First-principles data

N2O (space group Pnma) / DFT (LDA) / theoretical lowest direct band-gap energy E_dir: 5.270 eV
NaAgZnSiTe₄ (space group I4̄) / DFT-r2SCAN / average ε∞: 7.196 / n_avg (long-wavelength limit, mean over directions): 2.683
Ti₃AsN₂ (space group P6₃/mmc) / MACE-MPA-0 (machine-learned potential) / volume: 11.8 A^3/atom
CdSiN2 (space group I-42d), at 15 GPa / DFT-PBEsol / lowest zone-center optical phonon frequency (negative if imaginary): 128.7 1/cm / average ε∞: 5.602 / n_avg (long-wavelength limit, mean over directions): 2.367 / Δn (ne − no): -0.065